Calculated properties

Task: estimate the harmonic transition-state theory on rev-vdW-DF2 result for surface decomposition of SiH$_3$Cl* to SiH$_2$Cl* + H* on the Si termination of tetragonal-phase WSi$_2$(112) (remark: this method missed its lab check on barriers; the saddle is mainly another motion than the bond's breaking).
Answer: log10 k$_{fwd}$ (s⁻¹) at 200 °C 9.0, log10 k$_{fwd}$ (s⁻¹) at 300 °C 9.4, log10 k$_{fwd}$ (s⁻¹) at 400 °C 9.6, lg(k$_{rev}$/s⁻¹) at 300 °C, site-normalised, unit coverages -0.1 and log10 of the reaction probability per gas-surface collision at 300 °C -2.9

Task: estimate the transition-state theory on r2SCAN+rVV10 result for the etch step H2O2(g) → H2O (near the surface, with no covalent bond to it) + O (on its neighbour Si and the site's own Si), with the surface's Si-Si (the named bond) parted (the first reaction of H2O2 near the Si-Si back bond of (*Si)2(*SiH)SiF) on (2×1) Si(100) with H on every dimer atom, one each (periodic surface cell, 1.18 nm² in area) (remark: this method missed its lab check on barriers; another bond may react more easily).
Answer: log10 of the gas-surface reaction rate per open site in s⁻¹ at 1 Torr and 25 °C, gas phase as the initial state -1.7, log10 of the gas-surface reaction rate per open site in s⁻¹ at 1 Torr and 250 °C, gas phase as the initial state -0.2, log10 of the gas-surface reaction rate per open site in s⁻¹ at 1 Torr and 600 °C, gas phase as the initial state 0.8, log10 of the unimolecular rate constant in s⁻¹ at 25 °C, adsorbed state to transition state 2.7, log10 of the unimolecular rate constant in s⁻¹ at 250 °C, adsorbed state to transition state 6.7 and log10 of the unimolecular rate constant in s⁻¹ at 600 °C, adsorbed state to transition state 8.9

Task: estimate the LDA result for Y- and Ta-codoped o-ZrO$_2$ (Pca2₁), Y at 12.5% and Ta at 12.5% of the cation sublattice (fully relaxed, one Zr$_{24}$Y$_4$Ta$_4$O$_{64}$ special quasirandom structure (SQS), single-domain, x_1 along the long axis and x_3 along P, with P referenced to fluorite) (remark: not checked against measurements).
Answer: C11 378 GPa, C22 382 GPa, C33 354 GPa, C23 130 GPa, C13 122 GPa and C12 158 GPa

Task: estimate the HSE06 on r2SCAN geometries result for an O atom (bonded to 1 In and 3 Zn at 1.89 to 2.23 Å) in a-InGaZnO$_4$ (cooling rate 270 K/ps) (pristine, quenched model 1) (remark: such values missed their lab check; a learned potential made the glass).
Answer: NQCC C_Q for ¹⁷O 2.18 MHz

Q: What does r2SCAN + transition-state theory with r2SCAN vibrations give for ZrAl (space group Cmcm, no. 63) (exactly stoichiometric) (remark: this method missed its lab check on diffusion in compounds; a lower path may exist)?
A: The E$_a$ of the formula-unit net-transport diffusivity (not tracer) at 300 °C, ∥ b is 4.90 eV, the log10 of the mass-transport (not tracer) diffusion coefficient of whole formula units in cm²/s at 100 °C along the b axis is -66.0, the log10 of the mass-transport (not tracer) diffusion coefficient of whole formula units in cm²/s at 300 °C along the b axis is -42.9, the log10 of the mass-transport (not tracer) diffusion coefficient of whole formula units in cm²/s at 400 °C along the b axis is -36.5, the frequency factor of the diffusion coefficient for net transport of entire formula units in the b direction (not tracer diffusion) is 2 cm²/s and the pressure-derived activation volume V$_a$ of the formula-unit mass-transport diffusivity (non-tracer), along [010] is 0.13 atomic volumes.

Q: What does rev-vdW-DF2 give for the reaction BHN(C(CH3)(NCH3))(CH3)* → BN(C(CH3)(NCH3))(CH3)* + H* on Ni(111) (remark: not checked against measurements)?
A: The ΔE of reaction with adsorbates at infinite separation is -0.39 eV.

Task: estimate the HSE06-D3(BJ)//r2SCAN+rVV10 result for the reaction H2(g) + Br* → H* + HBr(g) (exchange with a surface group; the two bonds swap partners) at a surface Ge atom on bromine-covered germanium (001) 2×1 surface (slab model with a 2.56 nm² lateral cell) (remark: not checked against measurements).
Answer: barrier height referenced to the adsorbed state 1.80 eV, E$_{TS}$ − E(separated reactants) 1.75 eV and reverse barrier from the adsorbed products 1.25 eV

Task: estimate the B3LYP-D4/C-PCM with no outer waters result for aqueous [Fe(NH3)3(H2O)3]²⁺ (octahedral, quintet).
Answer: maximum harmonic frequency ω$_{max}$ 3834 cm⁻¹

Q: What does a collision-limit estimate on r2SCAN-D4//PBE0-D3(BJ) give for the gas-phase reaction CoCp(CO)(thf) → CoCp(thf) + CO (thf: tetrahydrofuran) (remark: not checked against measurements; the functionals disagree widely; a ground state's spin is unsure)?
A: The upper-limit estimate of log10(k$_∞$ / s⁻¹) at T = 200 °C is -1.7, the upper-limit estimate of log10(k$_∞$ / s⁻¹) at T = 300 °C is 1.8 and the upper-limit estimate of log10(k$_∞$ / s⁻¹) at T = 400 °C is 4.2.

Q: What does transition-state theory on rev-vdW-DF2//r2SCAN+rVV10 give for the reaction [CH3O3S]* + Ru(EtCp)2 → EtCp* + [CH3O3S]Ru(EtCp)* (Ru(EtCp)2 = bis(ethylcyclopentadienyl)ruthenium) at a full inhibitor layer of methanesulfonic acid (bound by MeSO3H → CH3SO3* + ½ H2; 5.7 per nm²) on bare (0001) face of ruthenium (in-plane cell area 1.57 nm², pressure of the gas 10 Pa) (remark: not checked against measurements; a surface atom is drawn up, over an unknown barrier; an inhibitor lifts off the surface, over an unknown barrier; from a constrained structure, not a true saddle; includes a rearrangement of the surface; its electronic state is in doubt; with estimated vibrations)?
A: The base-10 logarithm of the unimolecular rate constant from the adsorbed state in s⁻¹ at 250 °C is -57.4.

Task: estimate the HSE06-D3(BJ)//r2SCAN+rVV10 result for the reaction In* + F* + Ga(NMe2)3(g) → In(NMe2)* + GaF(NMe2)2(g) at a top In atom (originally bonded to 6 F) on InF3(01-12) (1.17 nm² cell) (remark: not checked against measurements).
Answer: reaction energy of the ligand uptake step -0.47 eV

Task: estimate the ωB97M-V/C-PCM//B3LYP-D4 result for Si-N bond breaking by acid hydrolysis (H$_3$O⁺, aqueous) in the Si(NH$_2$)$_3$-N(CH$_3$)SiH$_3$ cluster model of SiCN (1 M etchant, 3 more waters treated explicitly, associative channel) (remark: this method missed its lab check).
Answer: relative free energy ΔG of the adduct INT3 at 25 °C with the separated reactants as reference -79.6 kJ/mol, Gibbs energy of the fourth transition state relative to the separated reactants (Si-O forms and 2 H transfers, 25 °C) -10.4 kJ/mol, G$_{rel}$ of the 4th intermediate (adduct, 25 °C, separated reactants as reference) -91.8 kJ/mol, G(fifth intermediate, adduct) − G(separated reactants) at 25 °C -50.3 kJ/mol, Gibbs energy of the sixth transition state relative to the separated reactants (H transfer, 25 °C) -49.9 kJ/mol and ΔG(isolated reactants → adduct IM6) at 25 °C -63.4 kJ/mol

Q: What does ωB97M-V//ωB97X-D3(BJ) give for the gas-phase dissociation NiCp2⁺ → NiCp + Cp⁺ (remark: not checked against measurements; may be wrong, to judge by measurements; a structure keeps a stray imaginary mode)?
A: The dissociation energy D_0 is 5.11 eV.

Task: estimate the RPBE//rev-vdW-DF2 result for the reaction SiClCH3* → SiCH3* + Cl* on Ir(111) (remark: not checked against measurements).
Answer: ΔE of reaction with adsorbates at infinite separation -0.12 eV

Task: estimate the rev-vdW-DF2//r2SCAN+rVV10 result for the reaction O-H* + Ti(NMe2)4 → O-Ti(NMe2)3* + HNMe2 (Ti(NMe2)4 = tetrakis(dimethylamido)titanium) at a full inhibitor layer of aniline (bound by aniline + OH* → C6H6N* + H2O; 2.7 per nm²) on amorphous TiO2 with 4.1 OH per nm² (1.46 nm² cell) (remark: not checked against measurements; a surface atom is drawn up, over an unknown barrier; one patch of a glass that a learned potential made).
Answer: energy change of reaction from isolated reactants to adsorbed products -1.28 eV and E(separated products) − E(separated reactants) -0.19 eV

Q: What does ωB97X-D3(BJ) give for gaseous YCl3(SMe2)⁻ (doublet, in loosely held pieces, anion of: trichloro(dimethyl sulfide)yttrium)?
A: The smallest Y–Cl separation is 2.511 Å and the Y-S internuclear distance is 2.574 Å.

Q: What does r2SCAN-D4//ωB97X-D3(BJ) give for gaseous CuI (name: copper monoiodide) (remark: not checked against measurements)?
A: The adiabatic electron affinity (EA_a) is 1.59 eV.

Q: What does PBEsol give for Ti migration by the interstitial mechanism in zinc-blende GaAs (space group F-43m) (path: the lowest for long-range travel, charge +2)?
A: The barrier height for migration is 1.27 eV.

Task: estimate the optB88-vdW//r2SCAN+rVV10 result for the reaction AlMe3 → AlMe2* + Me* (AlMe3 = trimethylaluminium) at a full inhibitor layer of aniline (bound by aniline + OH* → C6H6N* + H2O; 4.5 per nm²) on a-Al$_2$O$_3$ (7.2 OH/nm²) (1.11 nm² of surface per supercell) (remark: not checked against measurements; in the adsorbed product the ligand only bridges to the surface; one patch of a glass that a learned potential made; the slab has a lower form).
Answer: energy change of reaction from isolated reactants to adsorbed products 1.52 eV

Q: What does r2SCAN+rVV10 give for perovskite SrTiO3 with 1 Al for Ti and 1 F for O in 8 formula units (lowest arrangement found, stress-free, space group P1, pseudocubic axes a ≤ b ≤ c) (remark: not checked against measurements; its symmetry isn't settled; omits the quantum motion that keeps real SrTiO3 non-polar; includes local shifts around the defects)?
A: The polar displacement parallel to a averaged over titanium sites is 0.002 Å, the b component of the average Ti polar displacement is 0.001 Å and the average polar displacement of Ti along c is 0.071 Å.

Q: What does PBEsol (partly with r2SCAN force constants) + T-matrix and Boltzmann transport give for an iron-for-aluminum substitution in AlAs (charge state 0, 5 unpaired spins, defect concentration 1e20 cm⁻³) (remark: the same calculation in r2SCAN missed its lab check; leaves out scattering by the defect's spin or reorientation)?
A: The average inverse phonon lifetime due to defects at 0.5 THz is 0.019 ns⁻¹, the average inverse phonon lifetime due to defects at 1 THz is 0.37 ns⁻¹, the average inverse phonon lifetime due to defects at 1.5 THz is 2.5 ns⁻¹, the average inverse phonon lifetime due to defects at 2 THz is 18 ns⁻¹, the average inverse phonon lifetime due to defects at 3 THz is 42 ns⁻¹ and the average inverse phonon lifetime due to defects at 4 THz is 42 ns⁻¹.

Q: What does HSE06 ΔSCF on r2SCAN geometries give for a nitrogen-for-oxygen substitution in ordered Hf$_{0.5}$Zr$_{0.5}$O$_2$ (space group Pc, no. 7) (polar orthorhombic phase, Hf and Zr in alternate (001) planes, charge -1, on the O site with 2 Hf at 2.12 to 2.24 Å and 2 Zr at 2.15 to 2.26 Å, atom: O with 2 Hf at 2.10 to 2.12 Å and 1 Zr at 2.14 Å, 4.2 Å from the defect) (remark: such values missed their lab check)?
A: The ΔE$_B$(O 1s) relative to the same site in the perfect lattice is -0.29 eV and the O 1s core-level shift with respect to the site-averaged pristine bulk value is -0.53 eV.

Task: estimate the B3LYP-D4/C-PCM result for the first transition state in the aqueous cleavage of the Si-O bond of Si(CH3)2F-OSiH3 (a cluster model of a low-k organosilicate) by H3PO4 (3 further explicit waters, etchant at 1 mol/L, associative path; at this point: Si-O forms).
Answer: silicon–oxygen separation along the bond to the leaving group 1.700 Å, magnitude of the imaginary frequency ν‡ 67 cm⁻¹, r(Si–O, forming) 2.269 Å and angle between the incoming and leaving groups at the reaction center 83 degrees

Task: estimate the transition-state theory on rev-vdW-DF2//r2SCAN+rVV10 (no better than guessing on published processes) result for the initial uptake of tricarbonyl(trimethylenemethane)ruthenium after the inhibitor aniline (100 Pa; a layer with a one-molecule gap in each cell wherever it stays) on bare Ru(0001) versus amorphous SiO2 with 4.1 Si-CH3 per nm² (precursor at 10 Pa) (remark: this method missed its lab check on sticking probabilities; first steps on ideal surfaces, not a film's selectivity; one patch of a glass that a learned potential made; the slab may have a lower form; this approach missed its lab check on selectivity; uptake on Ru(0001) may be too high; uptake on methylated SiO2 is rough).
Answer: log10 of the uptake rate on Ru(0001) over that on methylated SiO2 (150 °C) 19.4, log10 of the uptake rate on Ru(0001) over that on methylated SiO2 (250 °C) 16.1 and log10 of the uptake rate on Ru(0001) over that on methylated SiO2 (350 °C) 13.8